Calculated properties

FeCo2Pt4Ni [P2/m], +0.5% biaxial strain in the (100) plane by EAM (force field) -> volume per atom 12.8 A^3/atom